At the r2SCAN with semicore states level, an O atom (bonded to 3 In at 2.08 to 2.21 Å) in amorphous In-Ga-Zn-O (In:Ga:Zn = 3:2:1) (defect-free, melt-quenched sample 4) (remark: such values missed their lab check; a learned potential made the glass) shows an electric quadrupole coupling constant C_Q of the O-17 nucleus of 5.47 MHz.

According to r²SCAN, an O atom (bonded to 3 Ga and 1 Zn; to 3 Ga without the defect; 3.06 Å from the defect) at an O vacancy holding two H (charge 0; as two H on metals; the missing O was bonded to 2 Ga and 1 Zn; nearest metals Ga at 1.8 Å, Ga at 1.9 Å, Zn at 2.4 Å, Zn at 2.6 Å and Ga at 3.4 Å) in a-Ga-Zn-O (cation ratio Ga:Zn = 1:1) (remark: such values missed their lab check; a learned potential made the glass; includes a lasting rearrangement of the glass; the sign means little, as η is near 1) has an electric quadrupole coupling constant C_Q of the O-17 nucleus of 2.23 MHz and a quadrupolar asymmetry parameter η_Q of 0.91.

At the LAK on r2SCAN geometries level, an O atom (bonded to 2 In and 1 Ga; 3.00 Å from the defect) at interstitial H (charge -1; as H on metal; nearest metals Ga at 1.6 Å, In at 2.5 Å, In at 2.8 Å, In at 3.0 Å and Ga at 3.2 Å) in a-In-Ga-O (cation ratio In:Ga = 2:1) (remark: such values missed their lab check; a learned potential made the glass; usually not the lowest form at this charge) shows an electric quadrupole coupling constant C_Q of the O-17 nucleus of 4.35 MHz.

At the LAK on r2SCAN geometries level, an O atom (bonded to 3 Ga at 1.85 to 1.91 Å) (the higher in coupling of 2 such) in a-In-Ga-O (cation ratio In:Ga = 1:5) (defect-free, melt-quenched sample 5) (remark: such values missed their lab check; a learned potential made the glass) shows an electric quadrupole coupling constant C_Q of the O-17 nucleus of 5.88 MHz.

At the r2SCAN with semicore states level, an O atom (bonded to 2 Ga and 1 Zn at 1.84 to 1.85 Å) in a-Ga-Zn-O (cation ratio Ga:Zn = 2:1) (defect-free, melt-quenched sample 8) (remark: such values missed their lab check; a learned potential made the glass) shows an electric quadrupole coupling constant C_Q of the O-17 nucleus of 5.18 MHz.

At the HSE06 on r2SCAN geometries level, an O atom (neighbours Ga at 1.85 Å (which has 4 O), Ga at 1.86 Å (4 O), In at 2.23 Å (5 O); 2.84 Å from the defect) at an O vacancy holding one H (charge +1; as H on metal; the missing O was bonded to 1 In and 2 Ga; nearest metals Ga at 2.1 Å, In at 2.5 Å, Ga at 2.6 Å, Ga at 3.2 Å and Ga at 3.4 Å) in amorphous In-Ga-Zn-O (In:Ga:Zn = 1:4:1) (remark: such values missed their lab check; a learned potential made the glass) shows an electric quadrupole coupling constant C_Q of the O-17 nucleus of 6.21 MHz and a quadrupolar asymmetry parameter η_Q of 0.19.

According to HSE06 on r2SCAN geometries, an O atom (bonded to 4 Zn; 2.74 Å from the defect) at interstitial H (charge -1; as a hydroxyl; nearest metals Zn at 2.4 Å, Zn at 2.4 Å, Zn at 2.4 Å, Zn at 2.7 Å and Ga at 2.9 Å) in a-Ga-Zn-O (cation ratio Ga:Zn = 1:2) (remark: such values missed their lab check; a learned potential made the glass; it may ionize in a larger cell; metals trap two of the electrons, and in HSE06 such forms are almost never as stable as charge +1; includes a lasting rearrangement of the glass) has an electric quadrupole coupling constant C_Q of the O-17 nucleus of 4.71 MHz.

At the LAK on r2SCAN geometries level, an O atom (bonded to 2 Ga and 1 Zn at 1.87 to 1.97 Å) in a-Ga-Zn-O (cation ratio Ga:Zn = 5:1) (defect-free, melt-quenched sample 3) (remark: such values missed their lab check; a learned potential made the glass) shows an electric quadrupole coupling constant C_Q of the O-17 nucleus of 5.53 MHz.

At the LAK on r2SCAN geometries level, an O atom (bonded to 1 In, 1 Ga and 1 Zn; 2.97 Å from the defect) at an O vacancy holding two H (charge 0; as two H on metals; the missing O was bonded to 1 In, 1 Ga and 1 Zn; nearest metals Ga at 1.7 Å, Zn at 2.0 Å, In at 2.6 Å, Zn at 3.0 Å and In at 3.6 Å) in amorphous InGaZnO4 of low density (5.24 g/cm³) (remark: such values missed their lab check; a learned potential made the glass; includes a lasting rearrangement of the glass) shows an electric quadrupole coupling constant C_Q of the O-17 nucleus of 4.33 MHz.

At the r²SCAN level, an O atom (bonded to 3 Ga; 2.36 Å from the defect) at an O vacancy (charge +2; the missing O was bonded to 3 Ga; nearest metals Ga at 1.9 Å, Ga at 2.1 Å, Ga at 2.4 Å, Ga at 3.5 Å and Ga at 3.5 Å) in non-crystalline Ga2O3 (remark: such values missed their lab check; a learned potential made the glass) shows an electric quadrupole coupling constant C_Q of the O-17 nucleus of -4.04 MHz and a quadrupolar asymmetry parameter η_Q of 0.72.

At the HSE06 on r2SCAN geometries level, an O atom (bonded to 3 In; 2.70 Å from the defect) at an O vacancy (charge +2; the missing O was bonded to 3 In; nearest metals In at 2.4 Å, In at 2.5 Å, Zn at 2.8 Å, In at 3.2 Å and In at 3.4 Å) in a-In-Zn-O (cation ratio In:Zn = 2:1) (remark: such values missed their lab check; a learned potential made the glass) shows an electric quadrupole coupling constant C_Q of the O-17 nucleus of 5.80 MHz.

At the r²SCAN level, an O atom (bonded to 1 In and 2 Ga; to 2 In and 2 Ga without the defect; 3.61 Å from the defect) at an O vacancy (charge +2; the missing O was bonded to 2 In and 2 Zn; nearest metals Zn at 2.2 Å, In at 2.5 Å, Zn at 2.6 Å, In at 2.7 Å and Zn at 3.6 Å) in amorphous In-Ga-Zn-O (In:Ga:Zn = 3:1:1) (remark: such values missed their lab check; a learned potential made the glass) shows an electric quadrupole coupling constant C_Q of the O-17 nucleus of 4.88 MHz and a quadrupolar asymmetry parameter η_Q of 0.24.

At the r2SCAN with semicore states level, an O atom (bonded to 2 In and 1 Ga at 1.86 to 2.14 Å) (the 3rd highest in coupling of 3 such) in amorphous In-Ga-Zn oxide (In:Ga:Zn = 2:3:1) (defect-free, quenched sample 3) (remark: such values missed their lab check; a learned potential made the glass) shows an electric quadrupole coupling constant C_Q of the O-17 nucleus of 3.73 MHz.

At the HSE06 on r2SCAN geometries level, an O atom (bonded to 2 Ga and 1 Zn; 2.79 Å from the defect) at interstitial H (charge -1; as a hydroxyl; nearest metals Zn at 2.5 Å, Ga at 2.5 Å, Zn at 2.5 Å, Ga at 2.7 Å and Zn at 3.0 Å) in amorphous In-Ga-Zn-O (In:Ga:Zn = 1:3:6) (remark: such values missed their lab check; a learned potential made the glass; metals trap two of the electrons, and in HSE06 such forms are almost never as stable as charge +1; includes a lasting rearrangement of the glass) shows an electric quadrupole coupling constant C_Q of the O-17 nucleus of 4.10 MHz.

According to r²SCAN, an O atom (bonded to 2 Ga and 2 Zn; 3.45 Å from the defect) at an O vacancy (charge 0; the missing O was bonded to 1 In, 1 Ga and 1 Zn; nearest metals Ga at 1.7 Å, Zn at 1.8 Å, Zn at 2.6 Å, In at 2.9 Å and Ga at 3.7 Å) in amorphous In-Ga-Zn-O (In:Ga:Zn = 2:1:2) (remark: such values missed their lab check; a learned potential made the glass) has an electric quadrupole coupling constant C_Q of the O-17 nucleus of -2.45 MHz and a quadrupolar asymmetry parameter η_Q of 0.72.

According to HSE06 on r2SCAN geometries, an O atom (bonded to 3 In and 1 Zn; 3.84 Å from the defect) at an O vacancy (charge +2; the missing O was bonded to 2 In and 2 Zn; nearest metals In at 2.4 Å, In at 2.4 Å, Zn at 2.6 Å, Zn at 3.4 Å and Zn at 3.5 Å) in amorphous In-Ga-Zn oxide (In:Ga:Zn = 2:1:3) (remark: such values missed their lab check; a learned potential made the glass) has an electric quadrupole coupling constant C_Q of the O-17 nucleus of 2.32 MHz.

At the LAK on r2SCAN geometries level, an O atom (bonded to 3 In and 1 Ga; 3.45 Å from the defect) at interstitial H (charge -1; as a hydroxyl; nearest metals Ga at 2.4 Å, In at 2.8 Å, Ga at 2.9 Å, Ga at 3.1 Å and Ga at 3.4 Å) in a-In-Ga-O (cation ratio In:Ga = 1:2) (remark: such values missed their lab check; a learned potential made the glass; metals trap two of the electrons, and in HSE06 such forms are almost never as stable as charge +1; the sign means little, as η is near 1) shows an electric quadrupole coupling constant C_Q of the O-17 nucleus of 1.93 MHz.